DFT results

A (10-11)-oriented surface of Ir3Co2 intermetallic (R-3m) (4.6 Å thick film) was studied in DFT-PBEsol (remark: doubtful), where its density of states within about 0.2 eV of the Fermi level equals 1.508 states/eV per atom. Within DFT-r2SCAN, BaSr2Si3O9 (R3m) is found to have an energy of mixing from BaSiO3 and SrSiO3 in the R-3m structure of 12.88 meV/atom.